Calculated properties

[DFT (LDA)] Ge3Si7 (space group Cm), +4.5% shear strain between [001] and [010]: energy relative to the unstrained structure = 7.056 meV/atom, stress in shear = 2.466 GPa
[MACE-MPA-0+D3(BJ) (machine-learned potential)] O3-sodium cobalt oxide (space group #166): atomic volume = 10 A^3/atom
[DFT-PBE] Al1 Nb1 O6 Pb2 (space group #25) (remark: doubtful: it includes the strain energy of another functional's geometry): E_f = -2.1 eV per atom
[Stillinger-Weber (force field)] ordered ZnSe0.5Te0.5 (space group #156) (remark: without LO-TO splitting): highest phonon wavenumber at q = 0 (without LO–TO splitting) = 314 cm^-1